First-principles data

formula; symmetry; functional; formation energy [eV per atom]
Sr₃MgAu₃; No. 12; r²SCAN; -0.72
ThCu6; Pnma; r²SCAN; -0.14